compound  space group  case  theory  remark  result
cobalt cluster (n = 2) on a bare IrO2(110) substrate  -  most stable flat-lying geometry  r²SCAN+rVV10  the thin slab distorts  shortest Co-Co distance within the cluster 2.68 Å; shortest distance to a surface O atom 1.86 Å; net Bader charge on the cluster 1.56 e; net Hirshfeld spin moment on the cluster 5.2 μB; adhesion energy against the free cluster frozen in this shape (positive if bound) 7.13 eV
clean Pt(111) single-crystal surface  -  ordered monolayer of the amine C12H27N (R-NH2 → RNH2*, R = dodecyl), 5 molecules/nm², 1 per cell  BEEF-vdW on rev-vdW-DF2 geometries  not checked against measurements  reaction energy per molecule (from the uncoated surface and the gas, negative if favourable) -1.09 eV; work function of the uncoated surface 5.92 eV
indium phosphide  F-43m  Mn dopant on the In sublattice at the P-core Lomer dislocation (pure edge), Burgers vector 1/2⟨110⟩, line along ⟨110⟩, glide plane (001), core structure: 5/7 ring, one defect per 16.7 Å of line  DFT (r2SCAN)  this method missed its lab check in Si; includes the potential of a charged line, which depends on the cell; the crystal between the cell's cores is strongly sheared  binding energy to the dislocation (positive if they attract, Fermi level 0.37 eV above the valence band) 0.44 eV; binding energy to the dislocation (positive if they attract, Fermi level 0.61 eV above the valence band) 0.44 eV
β-gallium oxide  -  Ca-vacancy pair (Ca_Ga–Vac_O), charge +2, spin 1/2, on the Ga site with 4 O at a mean 1.84 Å and the O site with 3 Ga at a mean 1.91 Å, about C1 symmetry, nucleus: O with 3 Ga at 1.85 to 1.99 Å, 2.58 Å from the atom with the most spin  hybrid DFT (HSE06)  -  principal ¹⁷O hyperfine value (smallest in size) -5.88 MHz; principal ¹⁷O hyperfine value (middle in size) -5.95 MHz; principal ¹⁷O hyperfine value (largest in size) -66.0 MHz; core-polarization part of the isotropic ¹⁷O hyperfine coupling 17.0 MHz
zircon-type hafnium silicate  -  Cd atom occupying a Hf lattice site  DD-RSH-CAM  a charge may not be stable  transition level above valence band (0/-1) 1.98 eV; transition level below conduction band (0/-1) 6.92 eV; transition level above valence band (-1/-2) 2.16 eV; transition level below conduction band (-1/-2) 6.73 eV
amorphous In-Ga oxide (In:Ga = 1:1)  -  O atom (bonded to 3 Ga; 3.35 Å from the defect) at an O vacancy (charge +2; the missing O was bonded to 4 In; nearest metals In at 2.1 Å, In at 2.2 Å, In at 2.2 Å, In at 2.2 Å and Ga at 3.4 Å)  LAK on r²SCAN geometries  such values missed their lab check; a learned potential made the glass  quadrupole coupling C_Q of ¹⁷O 5.06 MHz
wurtzite AlN co-doped with Li (4.17% of cation sites) and Si (8.33% of cation sites)  -  fully relaxed, one Al42Si4Li2N48 SQS, lowest unconstrained polarization switching pathway found for 48 f.u.  HSE06 on r²SCAN+rVV10 geometries  not checked against measurements  switching barrier 82.9 meV per formula unit
zinc oxide  -  Ag-F pair (Ag_Zn–F_O), ground-state structure at each charge state q  hybrid DFT (HSE06)  not checked against measurements  transition level above the valence band top at a hydrostatic volume change of -1.5% (+1/0) 0.751 eV; transition level above the valence band top at a hydrostatic volume change of +1.5% (+1/0) 0.757 eV; transition level above the valence band top at -2% biaxial strain in the (001) plane (+1/0) 0.572 eV; transition level above the valence band top at +2% biaxial strain in the (001) plane (+1/0) 0.904 eV; transition level above the valence band top at -1% strain under uniaxial stress along [100] in the most favourable orientation (+1/0) 0.725 eV; transition level above the valence band top at +1% strain under uniaxial stress along [100] in the most favourable orientation (+1/0) 0.784 eV
amorphous Ga-Zn oxide (Ga:Zn = 2:1)  -  Ga atom (bonded to 4 O; 2.60 Å from the defect) at interstitial H (charge -1; as a hydroxyl; nearest metals Zn at 2.4 Å, Ga at 2.4 Å, Ga at 2.4 Å, Zn at 2.5 Å and Ga at 2.6 Å)  DFT (r2SCAN)  such values missed their lab check; a learned potential made the glass; metals trap two of the electrons; includes a lasting rearrangement of the glass  quadrupole coupling C_Q of ⁷¹Ga -18.9 MHz; field-gradient asymmetry η 0.15
TaN  P-6m2  Ar trapped at a vacancy of N  RPBE on rescaled r²SCAN geometries  not checked against measurements; the small cell strains the interstitial, raising its energy; a lower, broken-up form of the interstitial isn't counted  log10 of the vacancies per host atom needed to trap half of the Ar (100 °C) -94.3; log10 of the vacancies per host atom needed to trap half of the Ar (400 °C) -52.1; log10 of the vacancies per host atom needed to trap half of the Ar (800 °C) -32.5
Ga vacancy near the interface of Si3N4 on the polar faces of Al0.25Ga0.75N  -  depth 3.2 Å into Al0.25Ga0.75N from interface 1 (metal-face Al0.25Ga0.75N(0001)/Si3N4 interface), bonded to 4 N  TASK  one site in one model; the defect moves or rebonds away from this site; includes a wider rearrangement of the stack; the same calculation in HSE06 missed its lab check  effective correlation energy U (charge +3) 0.86 eV
formation of CoO(CO)2(NO) and N2 from Co(CO)2(NO) and N2O by gas-phase O-atom transfer  -  -  ωB97M-V on a saddle from the learned potential OrbMol-v2  not checked against measurements; DFT didn't confirm this saddle; spin-contaminated; a far lower saddle may exist  transition-state electronic energy relative to the separated reactants (singlet path, step 1 of 2) 177.9 kJ/mol
antiparallel bilayer CdBr2 halfway between the AbC AcB and AbC BaC stackings  -  bottom-up stacking notation, uppercase anions  DFT (LDA)  not checked against measurements  energy relative to AbC AcB stacking 13.07 meV per unit cell; interlayer spacing between the facing atomic planes 3.156 Å
InAlP2:C (P-4m2, [C] = 3.4×10²⁰ cm⁻³, 3.12% of In sites)  -  long-range-ordered alloy, q = 0 dopant with periodic images, r2SCAN lattice of the undoped host, site point group m, no SOC  LAK on r²SCAN geometries  not checked against measurements; another form is close in energy, and other methods may prefer it  calculated mean energy of the second-lowest majority-spin impurity band in the gap (above the valence band edge) 2.05 eV; calculated bottom of the second-lowest majority-spin impurity band in the gap (above the valence band edge) 1.80 eV; calculated top of the second-lowest majority-spin impurity band in the gap (above the valence band edge) 2.23 eV; filling of the second-lowest majority-spin impurity band in the gap 0.0 %; share on C of the second-lowest majority-spin impurity band in the gap 12 %; share on C's neighbors of the second-lowest majority-spin impurity band in the gap 28 %
gallium nitride  -  As-F pair (As_N–F_N), μ_tot(q = +2) = 0 μB, μ_tot(q = +1) = 1 μB, q = +2 in a metastable atomic configuration  HSE06 + one-dimensional multiphonon theory  one charge is never the lowest (negative U); from an extrapolated curve; near or past the s-wave limit, so it only shows fast capture; such values missed their lab check badly, and real capture can be far faster  direct multiphonon capture cross-section at 300 K (electron capture at charge +2) 5.9e-13 cm²; direct multiphonon capture cross-section at 150 K (electron capture at charge +2) 4.6e-13 cm²; direct multiphonon capture cross-section at 450 K (electron capture at charge +2) 5.8e-13 cm²; direct multiphonon capture coefficient at 300 K (electron capture at charge +2) 1.5e-05 cm³/s; activation energy of the capture cross-section near 300 K (electron capture at charge +2) 0.00 eV
(100) surface of TiN, initially bare, with 5.6 hydrogen atoms added per square nanometer  -  recoil ejection of NH2 from the surface, single 4.055 eV recoil event, entire NH2 fragment knocked perpendicularly away from the surface, initially held by 2 N–Ti bonds with its N atom 0.71 Å lower than the highest atom, lateral cell area 0.71 nm², 0 K  r²SCAN molecular dynamics  -  force pulling the NH2 back (at 8 fs) 2.62 eV/Å; force pulling the NH2 back (at 16.95 fs) 2.46 eV/Å; force pulling the NH2 back (at 30.45 fs) 1.59 eV/Å; force pulling the NH2 back (at 48.45 fs) 0.49 eV/Å; force pulling the NH2 back (at 70.95 fs) 0.16 eV/Å
amorphous phase of In-Ga-Zn-O with 5:1:3 cation stoichiometry  -  O atom (bonded to 1 In and 2 Ga; 2.89 Å from the defect) at an O vacancy holding one H (charge -1; as H on metal; the missing O was bonded to 2 In, 1 Ga and 1 Zn; nearest metals Ga at 1.8 Å, In at 2.1 Å, In at 2.2 Å, Zn at 2.2 Å and In at 3.5 Å)  LAK on r²SCAN geometries  such values missed their lab check; a learned potential made the glass; it may ionize in a larger cell; metals trap two of the electrons, and in HSE06 such forms are almost never as stable as charge +1  quadrupole coupling C_Q of ¹⁷O 5.20 MHz
reaction Hf(MeCp)* → Hf* + (MeCp)* on Si-terminated HfSi(210) (axes b < c < a)  -  -  r²SCAN+rVV10//rev-vdW-DF2  the same calculation in rev-vdW-DF2 missed its lab check; a much lower path may exist  activation barrier from the adsorbed reactant 2.29 eV
missing O atom with Cl added, near the boundary of amorphous Al2O3 on amorphous SiO2  -  within non-crystalline Al2O3, 1.2 Å from interface no. 1  hybrid DFT (HSE06)  one site in one model  net spin moment (charge state 0) 1 μB; length of the Cl atom's shortest bond, to Al (charge state 0) 2.304 Å; intrinsic atomic orbital (IAO) charge of the Cl atom (charge state 0) -0.17 e; largest Hirshfeld spin of one atom, on Al (charge state 0) 0.36 μB
bare monoclinic HfO2(-111)  -  W atom (in F5W; bonded to 5 F, and to 2 O of the surface) of the adsorbed product of the step WF6 → WF5* + F*, coverage 0.76 per nm²  r²SCAN ΔSCF on r²SCAN+rVV10 geometries  not checked against measurements; the product may have lower forms; less sure for a transition metal in a compound  initial-state part of the W 4f7/2 shift (relative to W bonded to 6 F in gaseous WF6) -1.19 eV
attack of aqueous OH⁻, accompanied by N(CH3)4⁺, that breaks the Ge–Ge bond of the Ge cluster model Ge(GeH3)2(OH)-GeH3  -  3 more waters included explicitly, 1 mol dm⁻³ etchant with its components already associated, proceeds directly with no adduct  ωB97M-V/SMD//B3LYP-D4  this method missed its lab check; ωB97M-V's barriers for Ge and SiGe are far above those from measured etch rates  Gibbs energy barrier at 25 °C (largest rise from the reactants or any minimum reached first) 73.4 kJ/mol; log10 of the Eyring rate per bond in s⁻¹ (25 °C, 1 mol/L of preassociated etchant) -0.1
OH/H-terminated Si0.5Ge0.5(100) (OH on Si and H on Ge of each dimer, alternating sides along the row)  -  surface O atom (bonded to Si, and to Zn of the adsorbate; level with the adsorbate-free surface's top heavy atom) beside the adsorbed product of the step O-H* + ZnEt2 → O-ZnEt* + C2H6, areal coverage of 0.82 per square nanometer  r²SCAN on r²SCAN+rVV10 geometries  one random arrangement of the alloy; the product may have lower forms  Bader charge of O (ground state) -1.46 e; Bader charge of O (with the core hole, counting its charge) -0.86 e
unpassivated Si(111) surface in the 2×2 adatom–rest-atom structure  -  O atom (in C2H4O2; bonded to H and C) of reacted acetic acid (inserted into a surface Si-Si bond), areal coverage of 0.65 per square nanometer  r²SCAN on r²SCAN+rVV10 geometries  the real surface's full reconstruction is left out; other products may be lower  Bader charge of O (ground state) -1.19 e; Bader charge of O (with the core hole, counting its charge) -0.76 e; adsorbate's gain of Bader electrons with the core hole (which overstates the charge transfer) 0.40
the reaction SiH3CH3* → SiH2CH3* + H* on Si-terminated MnP-type RhSi(011) (axes b < a < c) precovered with 4.4 CH2CHCH2 per nm²  -  1.58 nm² cell  harmonic transition-state theory on rev-vdW-DF2  this method missed its lab check on clean surfaces' barriers; the barrier may be too high, as the path starts above the reactants' lowest state; the saddle is mainly another motion than the bond's breaking  log10 of the forward rate constant in s⁻¹ (200 °C) 3.1; log10 of the forward rate constant in s⁻¹ (300 °C) 4.4; log10 of the forward rate constant in s⁻¹ (400 °C) 5.3; log10 of the backward rate constant in s⁻¹ (300 °C, per site at unit coverages) 2.4; log10 of the reaction probability per collision from the gas (300 °C, if the layer doesn't block it) -8.1
elementary step RhCl3* → RhCl2* + Cl* on O-covered Rh(111) with 9.9 preadsorbed O atoms per nm²  -  lateral cell area: 1.01 nm²  optB88-vdW//rev-vdW-DF2  this method puts whole depositions too far uphill; the layer rearranges into a higher form than its reference, and a lower one may exist; the search may have missed a lower arrangement of the layer  reaction energy (each species adsorbed separately) 0.37 eV
reaction 2 Ni(iPr-dad)2(g) + 3 AlH3(N(CH3)3)(g) → Ni2Al3(s) + 3 N(CH3)3(g) + 32/3 CH3CCH(g) + 19/6 H2(g) + 8 NH3(g)  -  iPr-dad: 1,4-diisopropyl-1,4-diazabutadiene  ωB97M-V with measured sublimation enthalpies and rev-vdW-DF2's formation energy of the solid  this method missed its lab check  reaction enthalpy at 298 K 13.72 eV
O dangling bond (backed by one Si) with F in place of the O near the interface of SiO2 on Si(110)  -  within non-crystalline SiO2, 5.8 Å from interface no. 1  HISS  one site in one model; not checked against measurements  passivation reaction energy (negative if exothermic) exchanging atoms with F2 molecules and O2 molecules (Fermi level at mid-gap of Si) -3.07 eV
the transition state of the gas-phase protolysis Al(C2H5)I2 + HI → AlI3 + C2H6  -  singlet path  ωB97X-D3(BJ)  -  Al-C distance (breaking bond) 2.01 Å; Al-C Mayer bond order (breaking bond) 0.88; H-I distance (breaking bond) 1.75 Å; H-I Mayer bond order (breaking bond) 0.66; Al-I distance (forming bond) 2.76 Å; Al-I Mayer bond order (forming bond) 0.53
amorphous phase of In-Ga-Zn-O with 2:3:1 cation stoichiometry  -  Ga atom (bonded to 5 O; 3.62 Å from the defect) at an O vacancy holding one H (charge -1; as H on metal; the missing O was bonded to 1 In, 1 Ga and 1 Zn; nearest metals In at 1.8 Å, Zn at 2.1 Å, Ga at 2.3 Å, In at 3.2 Å and In at 3.3 Å)  HSE06 on r²SCAN geometries  such values missed their lab check; a learned potential made the glass; it may ionize in a larger cell; metals trap two of the electrons, and in HSE06 such forms are almost never as stable as charge +1; includes a lasting rearrangement of the glass  quadrupole coupling C_Q of ⁷¹Ga 22.9 MHz
amorphous phase of In-Ga-Zn-O with 1:2:1 cation stoichiometry  -  O atom (neighbours Ga at 1.84 Å (which has 3 O), Ga at 1.88 Å (5 O), Zn at 2.01 Å (4 O), Zn at 2.49 Å (5 O); 4.88 Å from the defect) at an O vacancy holding one H (charge 0; as H on metal; the missing O was bonded to 1 In and 2 Ga; nearest metals Ga at 1.8 Å, Ga at 2.3 Å, Ga at 3.1 Å, In at 3.4 Å and Ga at 3.5 Å)  LAK on r²SCAN geometries  not checked against measurements; a learned potential made the glass; this form is never the stable one in HSE06  isotropic ¹⁷O hyperfine coupling -82.0 MHz; principal ¹⁷O hyperfine value (smallest in size) -67.0 MHz; principal ¹⁷O hyperfine value (middle in size) -68.0 MHz; principal ¹⁷O hyperfine value (largest in size) -111 MHz
an O vacancy near the interface of amorphous Al2O3 on ZnO(11-20)  -  2.3 Å into the ZnO from interface 1, at a site bonded to 4 Zn, Fermi level at the VBM of ZnO, against O2 molecules  hybrid DFT (HSE06)  one site in one model; not checked against measurements  formation energy (charge +2) -0.45 eV; formation energy (charge +1) 2.05 eV; formation energy (charge 0) 4.01 eV
clean Ge(100)-p(2×2) buckled-dimer surface after addition of 6.3 Br atoms per nm²  -  recoil ejection of Br from the surface, single recoil event of 3.941 eV, outermost Br knocked outward at 0° to the surface normal, 1 Br-Ge bond to the substrate, 1.28 nm² supercell at 0 K  r²SCAN molecular dynamics  -  magnetic moment within the Br's atomic spheres (at 17.28 fs) 0.00 μB; magnetic moment within the Br's atomic spheres (at 38.39 fs) 0.00 μB; magnetic moment within the Br's atomic spheres (at 64.73 fs) 0.00 μB; magnetic moment within the Br's atomic spheres (at 98.61 fs) 0.40 μB; magnetic moment within the Br's atomic spheres (at 134.61 fs) 0.50 μB